First-principles data

| Formula | Symmetry | Functional | Result |
|---|---|---|---|
| TlAg2RhF6 | R-3 | r2SCAN meta-GGA | mean Bader charge (Tl) 0.91 e; mean Bader charge (Ag) 0.78 e; mean Bader charge (Rh) 1.65 e; mean Bader charge (F) -0.69 e |
| KNaNbOF5 | P4/nmm | r2SCAN meta-GGA | mean Bader charge (K) 0.91 e; mean Bader charge (Na) 0.91 e; mean Bader charge (Nb) 2.98 e; mean Bader charge (O) -1.00 e; mean Bader charge (F) -0.76 e |